DFT results

formula	system	method	remark	Ga 2p3/2 chemical shift referenced to the substrate's own Ga 2p3/2 line [eV]
clean surface of InGaZnO4 in the amorphous phase	surface Ga atom (bonded to 4 O, and to N of the adsorbate; 1.8 Å below the adsorbate-free surface's top heavy atom) beside intact adsorbed Ti(NMe2)4, coverage 0.86 per nm²	PBEsol ΔSCF on r2SCAN+rVV10 geometries	its lab check passed, but had no case like this; one small patch, and a learned potential made the glass; at best metastable, as a reacted form is lower	-0.25